| formula | case | functional | remark | smallest bonded O–Al distance [Å] | maximum bond distance r_max(O–Al) [Å] | length of the O-In bond to the adsorbed species [Å] |
|---|---|---|---|---|---|---|
| hydroxylated alpha-phase Al₂O₃ (0001) with 15.3 × 10¹⁴ bridging OH groups per cm² | surface O atom (bonded to 2 Al, and to In of the adsorbate; level with the adsorbate-free surface's top heavy atom; one of 2 alike) beside the adsorbed product of the step O-H* + O-InMe2* → (O)2InMe* + CH4 (earlier: InMe3 binds at O-H and loses Me as CH4), coverage 0.73 per nm² | r2SCAN+rVV10 | the product may have lower forms | 1.77 | 1.86 | 2.01 |